Within r2SCAN, TiNbVW (F-43m) (remark: without LO-TO splitting) is found to have a highest-frequency Γ mode without LO–TO splitting of 237 cm^-1.
Ge2Sn4Se5Te (P3m1) (-0.5% biaxial strain in the (11-20) plane) was studied in PBEsol (remark: without LO-TO splitting), where its highest-frequency Γ mode without LO–TO splitting equals 170 cm^-1.
Within HSE12, TaRhPdAg (Pmmm) (remark: without LO-TO splitting) is found to have a highest-frequency Γ mode without LO–TO splitting of 233 cm^-1.
BeHgCdTe3 (Imm2) (on the lattice of BeHgZnTe3) was studied in HSE06 (remark: without LO-TO splitting), where its highest-frequency Γ mode without LO–TO splitting equals 458 cm^-1.